First-principles data

Q: What does LDA give for Mn3Ni5 (#65)?
A: The net magnetic moment μ is 1.6 μ_B/atom.